When BaTaO3 (space group Pm-3m) is calculated with r2SCAN+rVV10, the calculated band-gap energy is 0.00 eV.
When ScAlMoO6 (space group Pbcn) is calculated with Boltzmann equation in r2SCAN+U, the r2SCAN+U direction-averaged lattice thermal conductivity κL at 300 K is 4.34 W/mK, the coherence fraction κC/κL at 300 K (r2SCAN+U, BTE) is 19 %, the minimum over directions of the lattice thermal conductivity κl at 300 K from Boltzmann transport using r2SCAN with a Hubbard U correction is 3.26 W/mK, the lattice thermal conductivity anisotropy κ_max/κ_min at 300 K (r2SCAN+U, BTE) is 1.61 and the r2SCAN+U average phonon linewidth-to-frequency ratio at 300 K is 2.5 %.
We ran r²SCAN on HfZrCu (space group I4mm) and found that its energy relative to competing phases is -2 meV per atom and its density of states at the Fermi level is 0.48 per eV per atom.
We ran GGA-PBE on ThRuAu (space group P4/nmm) and found that its magnetization M is 0.00 μB per atom.
When CaLa3H8 (space group Pm-3m) is calculated with r²SCAN (remark: the magnetic order is undecided), the magnetization M is 0.00 μB per atom.
When ordered Ga0.2Al0.8 (space group Cmcm) is calculated with GGA-PBEsol, the PBEsol temperature derivative of pressure at constant volume and 300 K is 5.07 MPa/K.
When SrPbO2 (space group P2_1/m) is calculated with r2SCAN+rVV10, the minimum optical phonon frequency at q = 0 is 50 1/cm, the maximum phonon frequency ω_max at Γ (with NAC) is 601 1/cm and the smallest principal static dielectric constant is 8.70.
We ran PBE0 on Ra2SrCl6 (space group P-3m1) and found that its PBE0 band gap is 7.06 eV.